Cu<sub>2</sub>AlGaO<sub>4</sub> (R-3m, no. 166) by HSE12s => bulk modulus K 184 GPa
K2ZrF4Br2 (I4/mmm) by SevenNet-0 (machine-learned potential) => bulk modulus K 15 GPa
CrNbZn<sub>4</sub> (F-43m, no. 216) by PET-OMat-S (machine-learned potential) => bulk modulus K 101 GPa
Ti<sub>3</sub>Si (Fm-3m, no. 225) by MACE-MPA-0 (machine-learned potential) => bulk modulus K 172 GPa
Ga<sub>7</sub>NP<sub>6</sub> (R3m, no. 160) by MACE-MPA-0 (machine-learned potential) => bulk modulus K 80 GPa
SnSi<sub>8</sub>C (R3m, no. 160) by PET-OMat-S (machine-learned potential) => bulk modulus K 81 GPa
ScSCl (Pmmn, no. 59) by PET-OMAD-S+D3(BJ) (machine-learned potential) => bulk modulus K 38 GPa
YInPt<sub>2</sub>O<sub>7</sub> (Imma, no. 74) by PBEsol => bulk modulus K 211 GPa
VPt<sub>7</sub> (Fm-3m, no. 225) by PBEsol => bulk modulus K 279 GPa
CaGa (Pnma) by HSE06 => bulk modulus K 38 GPa
CdHgZnS<sub>3</sub> (P3m1, no. 156) by r²SCAN => bulk modulus K 63 GPa
CsPH (C2/m, no. 12), at the lattice parameters of CsAsH by PET-MAD-S 1.6 (machine-learned potential) => bulk modulus K 8 GPa